Calculated properties

HSE06+D3 predicts that C14H8Se2 [P2_1/c, monoclinic] (under an applied pressure of 1.5 GPa) has a calculated band-gap energy of 3.1 eV.
HSE06+D3 predicts that C2N4O4Se3 [C2/c, monoclinic] (constrained to the C2N4O4S3 lattice) has a calculated band-gap energy of 1.9 eV.